Computed values

Within DFT (PBE), orthorhombic GaN7Sc6 (space group Immm) (remark: doubtful: the gap is so narrow that the bands may be inverted) is found to have a mean electron effective mass of 0.26 m_e. tetragonal P2Zn3 was studied in DFT (PBE), where its mean electron effective mass equals 0.14 m_e. Within rev-vdW-DF2, monoclinic Al3N8V3 (space group Pm) (remark: doubtful) is found to have a mean electron effective mass of 2.41 m_e. Within DFT (PBE), SrAl2ZrO6 (space group P4/mmm) is found to have a mean electron effective mass of 0.63 m_e. Sn2Ge2SSe3 (space group Pm) (+1.8% shear strain between [010] and [001]) was studied in DFT-LDA (remark: doubtful), where its mean electron effective mass equals 0.22 m_e. Within DFT (PBE), orthorhombic O3PbZr (space group Amm2) is found to have a mean electron effective mass of 0.36 m_e. Within DFT (PBE), orthorhombic Hg3Mg2SeTe4 (space group Imm2) is found to have a mean electron effective mass of 0.06 m_e. monoclinic N4Si2Zr (space group Pm) (-2.4% uniaxial strain parallel to [010]) was studied in r2SCAN meta-GGA (remark: doubtful: the k-points may have missed a band edge, or a crossing of bands), where its mean electron effective mass equals 1.12 m_e. monoclinic Mo3S6Se2W (space group Cm) (under biaxial strain of +3% in the (100) plane) was studied in PBE+D3(BJ), where its mean electron effective mass equals 0.64 m_e. Within DFT (PBEsol), trigonal Cd3MgS6Zn2 (space group P3m1) is found to have a mean electron effective mass of 0.16 m_e. Within DFT (PBE), trigonal C6GeSi5 (space group P3m1) (at the lattice parameters of PbSi5C6) is found to have a mean electron effective mass of 0.46 m_e. Hf3ZrO8 (space group Pm-3m) was studied in r2SCAN+rVV10, where its mean electron effective mass equals 0.89 m_e. orthorhombic CaO6PbTi2 (space group Cmcm) was studied in LAK (remark: doubtful), where its mean electron effective mass equals 0.83 m_e. ScCu3Se3 (space group R-3) (-1.5% biaxial strain in the (0001) plane) was studied in DFT (PBEsol) (remark: doubtful), where its mean electron effective mass equals 0.26 m_e. Within r2SCAN meta-GGA, hexagonal GeSe (space group P63mc) (under 2 GPa) is found to have a mean electron effective mass of 1.27 m_e. Within rVV10, trigonal GeSb2Te7Y2 (space group P3m1) is found to have a mean electron effective mass of 0.40 m_e.